1. hydroxylated m-HfO₂(-111) with 2.3 terminal and 2.3 bridging OH groups per nm², reaction O-Hf(OMe)3* + H2O → O-Hf(OH)(OMe)2* + MeOH (co-reactant's ligand exchange; following O-H* + Hf(OMe)4 → O-Hf(OMe)3* + MeOH; the grafted Hf is bonded to two O of the surface), A = 1.31 nm² per surface cell: r²SCAN+rVV10 Bader charge of the reacting Hf atom at the transition state 2.68 e, Bader charge of the reacting H atom at the transition state 0.64 e